Calculated properties

According to r2SCAN, a Ga atom (bonded to 5 O; 3.72 Å from the defect) at an O vacancy holding one H (charge -1; as H on metal; the missing O was bonded to 2 In and 2 Ga; nearest metals In at 1.8 Å, Ga at 2.0 Å, In at 2.1 Å, Ga at 2.5 Å and Ga at 3.7 Å) in indium gallium oxide (amorphous, 1 In per 2 Ga) (remark: not checked against measurements; a learned potential made the glass; metals trap two of the electrons, and in HSE06 such forms are almost never as stable as charge +1; without the cell's charged background, about 0.2 eV higher per unit of positive charge; with the core hole its sign may differ) has an initial-state contribution to the Ga 1s binding energy shift from the average over Ga atoms in the defect-free film of -0.21 eV and a defect-induced initial-state shift in the Ga 1s binding energy of the same atom of -0.15 eV.

According to G0W0@ωB97X-D3(BJ)//ωB97X-D3(BJ), gaseous NbBr2 (name: niobium dibromide) (remark: not checked against measurements) has a binding energy of the occupied level numbered 1 from the HOMO, degenerate sets counted once of 8.5 eV, a binding energy of the occupied level numbered 2 from the HOMO, degenerate sets counted once of 8.7 eV, a binding energy of the occupied level numbered 3 from the HOMO, degenerate sets counted once of 11.1 eV, a binding energy of the occupied level numbered 4 from the HOMO, degenerate sets counted once of 11.4 eV, a binding energy of the occupied level numbered 5 from the HOMO, degenerate sets counted once of 11.5 eV and a binding energy of the occupied level numbered 6 from the HOMO, degenerate sets counted once of 12.9 eV.